Computed values

CoPt4CuAl2 [P4/mmm], H interstitial (H_i); r2SCAN; binding energy of one added H atom: -0.60 eV; volume that one added H atom takes up: 2.7 Å³; change of the cell's net moment with one H atom added: -0.44 μB
CaPrMg4 [P4/nmm], interstitial H; r2SCAN (remark: 4f moments left out); binding energy of one added H atom: 0.64 eV; volume that one added H atom takes up: -4.9 Å³; change of the cell's net moment with one H atom added: 0.00 μB
PrCuGaGe2 [I4mm], interstitial H; r2SCAN (remark: 4f moments left out); binding energy of one added H atom: -0.85 eV; volume that one added H atom takes up: 10.4 Å³; change of the cell's net moment with one H atom added: 0.00 μB
Sc2ZrTiN4 [I4/mmm], interstitial H; r2SCAN; binding energy of one added H atom: -1.71 eV; volume that one added H atom takes up: 3.4 Å³; change of the cell's net moment with one H atom added: 0.30 μB
Gd2PtAl6Ge4 [R-3m], H interstitial (H_i); r2SCAN; binding energy of one added H atom: -0.53 eV; volume that one added H atom takes up: 4.0 Å³; change of the cell's net moment with one H atom added: -0.39 μB
Gd2MgNi2 [P4/mbm], H interstitial (H_i); r2SCAN; binding energy of one added H atom: 0.54 eV; volume that one added H atom takes up: -1.4 Å³; change of the cell's net moment with one H atom added: 0.00 μB
TiW2B4 [P42/mmc], H interstitial (H_i); r2SCAN; binding energy of one added H atom: -1.74 eV; volume that one added H atom takes up: 2.5 Å³; change of the cell's net moment with one H atom added: 0.00 μB
CaMg2Pd [Cmcm], H interstitial (H_i); r2SCAN; binding energy of one added H atom: 0.31 eV; volume that one added H atom takes up: 1.0 Å³; change of the cell's net moment with one H atom added: 0.00 μB
CaAl4 [I4/mmm], interstitial H; r2SCAN; binding energy of one added H atom: -0.55 eV; volume that one added H atom takes up: 2.2 Å³; change of the cell's net moment with one H atom added: 0.00 μB
cubic Laves phase LaMg2, H interstitial (H_i); r2SCAN; binding energy of one added H atom: 0.45 eV; volume that one added H atom takes up: 3.0 Å³; change of the cell's net moment with one H atom added: 0.00 μB
RhB [P-6m2], H interstitial (H_i); r2SCAN; binding energy of one added H atom: -1.21 eV; volume that one added H atom takes up: 3.3 Å³; change of the cell's net moment with one H atom added: 0.00 μB
GdCrGe3 [P63/mmc], H interstitial (H_i); r2SCAN; binding energy of one added H atom: -1.03 eV; volume that one added H atom takes up: 4.7 Å³; change of the cell's net moment with one H atom added: 0.54 μB
TbNi2GeP [I4mm], H interstitial (H_i); r2SCAN (remark: 4f moments left out); binding energy of one added H atom: -0.51 eV; volume that one added H atom takes up: 2.7 Å³; change of the cell's net moment with one H atom added: 0.00 μB
MgCu4Al8 [I4/mmm], H interstitial (H_i); r2SCAN; binding energy of one added H atom: -0.63 eV; volume that one added H atom takes up: 2.4 Å³; change of the cell's net moment with one H atom added: 0.00 μB
La2Ni3 [Cmce], H interstitial (H_i); r2SCAN; binding energy of one added H atom: 0.50 eV; volume that one added H atom takes up: 2.7 Å³; change of the cell's net moment with one H atom added: 0.00 μB
AcRuGa2 [Cmcm], H interstitial (H_i); r2SCAN; binding energy of one added H atom: 0.34 eV; volume that one added H atom takes up: -0.6 Å³; change of the cell's net moment with one H atom added: 0.00 μB
CaYPd6 [P4/mmm], H interstitial (H_i); r2SCAN; binding energy of one added H atom: 0.48 eV; volume that one added H atom takes up: 2.7 Å³; change of the cell's net moment with one H atom added: 0.00 μB
Ca2PtPb [P4/mmm], H interstitial (H_i); r2SCAN; binding energy of one added H atom: 0.51 eV; volume that one added H atom takes up: 1.9 Å³; change of the cell's net moment with one H atom added: 0.00 μB
LiRhIrSi2 [P4/nmm], H interstitial (H_i); r2SCAN; binding energy of one added H atom: -0.38 eV; volume that one added H atom takes up: 1.5 Å³; change of the cell's net moment with one H atom added: 0.00 μB
Mg2Zr [P4/nmm], H interstitial (H_i); r2SCAN; binding energy of one added H atom: 0.68 eV; volume that one added H atom takes up: 0.3 Å³; change of the cell's net moment with one H atom added: 0.00 μB
GdCu5 [F-43m], interstitial H; r2SCAN; binding energy of one added H atom: 0.07 eV; volume that one added H atom takes up: 3.1 Å³; change of the cell's net moment with one H atom added: 0.00 μB
ThCu4Al8 [I4/mmm], H interstitial (H_i); r2SCAN; binding energy of one added H atom: -0.61 eV; volume that one added H atom takes up: 1.9 Å³; change of the cell's net moment with one H atom added: 0.00 μB
Ra3Pd8 [R3m], H interstitial (H_i); r2SCAN; binding energy of one added H atom: 0.93 eV; volume that one added H atom takes up: 3.0 Å³; change of the cell's net moment with one H atom added: 0.00 μB
ZrCu2Ge2 [I4/mmm], interstitial H; r2SCAN; binding energy of one added H atom: -0.98 eV; volume that one added H atom takes up: 6.6 Å³; change of the cell's net moment with one H atom added: 0.00 μB
Ca6Cu16Al7 [Fm-3m], H interstitial (H_i); r2SCAN; binding energy of one added H atom: 1.20 eV; volume that one added H atom takes up: -6.3 Å³
HfNi2Ge2 [I4/mmm], H interstitial (H_i); r2SCAN; binding energy of one added H atom: -0.64 eV; volume that one added H atom takes up: 3.4 Å³; change of the cell's net moment with one H atom added: 0.00 μB
Ho2LuNi2 [C2/m], H interstitial (H_i); r2SCAN (remark: 4f moments left out); binding energy of one added H atom: 0.96 eV; volume that one added H atom takes up: 1.3 Å³; change of the cell's net moment with one H atom added: -1.16 μB
SrThAl4 [P6/mmm], H interstitial (H_i); r2SCAN; binding energy of one added H atom: 0.39 eV; volume that one added H atom takes up: -1.3 Å³; change of the cell's net moment with one H atom added: 0.00 μB
YbNi4As2 [P42/mnm], H interstitial (H_i); r2SCAN; binding energy of one added H atom: 0.03 eV; volume that one added H atom takes up: 4.0 Å³; change of the cell's net moment with one H atom added: 0.00 μB
ThIr3B2 [P6/mmm], H interstitial (H_i); LDA; binding energy of one added H atom: -0.52 eV; volume that one added H atom takes up: 3.3 Å³; change of the cell's net moment with one H atom added: 0.00 μB
MgCu4Sn-type LaMgNi4, H interstitial (H_i); r2SCAN; binding energy of one added H atom: 0.43 eV; volume that one added H atom takes up: 4.5 Å³; change of the cell's net moment with one H atom added: -0.71 μB
PrPdCu4 [F-43m], interstitial H; r2SCAN (remark: 4f moments left out); binding energy of one added H atom: 0.16 eV; volume that one added H atom takes up: 3.3 Å³; change of the cell's net moment with one H atom added: 0.00 μB